First-principles data

According to DFT (PBEsol), tetragonal PbRh₄Si₃Y₄ [I4mm, No. 107] has a bulk modulus of 106 GPa.
At the DFT (PBEsol) level, monoclinic BaCdO₆RuSr [Cm, No. 8] shows a density of states within about 0.4 eV of the Fermi level of 0.402 states/eV per atom, a spin polarisation near the Fermi level of 73.55 %, a highest zone-centre vibration of the computed cell of 716.1 cm⁻¹, a largest spin moment on one atom of 1.053 μB and an energy of mixing from Sr2RuCdO6 and Ba2RuCdO6 in the C2/m structure of 5.939 meV/atom.
According to DFT (PBEsol), trigonal O₂SSc₂ [P3̄m1, No. 164] has a computed smallest direct gap of 2.818 eV.
At the optB88-vdW level, hexagonal AsPdY [P6̄m2, No. 187] (remark: without LO-TO splitting) shows a highest zone-center phonon of 231 cm-1.
At the DFT-LDA level, orthorhombic AuC₂N₃ [Cmcm, No. 63] (remark: doubtful: it relaxed to a cell whose proportions differ from the given one's by over 8%; without LO-TO splitting) shows a highest zone-center phonon of 2426 cm-1.
According to DFT (PBEsol), Hg3Zn3S2Te4 [P3m1] has a formation energy of -0.27 eV/atom.
According to r2SCAN meta-GGA, arsenopyrite-type IrN₂ (+2.4% axial strain along [010] at fixed cross-section) has a lowest optical phonon at the zone centre (negative if imaginary) of 171.3 cm⁻¹.
According to DFT (PBEsol), tetragonal B₂IrNiSr [I4̄m2, No. 119] has a lowest optical phonon at the zone centre (negative if imaginary) of 108.4 cm⁻¹.
At the PET-OMat-S (machine-learned potential) level, orthorhombic ordered Ga₀.₅Al₀.₅BSb₂ [Pmm2, No. 25] (under biaxial strain of +2% in the (001) plane) shows a volume of 24.5 Å³/atom.
At the DFT-LDA level, orthorhombic AgAu₃ [Pmm2, No. 25] (remark: doubtful: it includes the strain energy of another functional's geometry) shows a formation energy of 0.00 eV/atom.
At the r²SCAN+D3(BJ) level, monoclinic I₆Mg₂Zn [C2/m, No. 12] shows a volume of 33.7 Å³/atom.
According to SevenNet-l3i5+D3(BJ) (machine-learned potential), rhombohedral As₂CaS₄ [R3̄m, No. 166] has a shear modulus (Hill average) of 21.24 GPa, a Young's modulus (Hill average) of 55.85 GPa, an elastic constant C11 of 95.91 GPa, an elastic constant C12 of 50.11 GPa, an elastic constant C13 of 31.65 GPa and an elastic constant C33 of 57.37 GPa.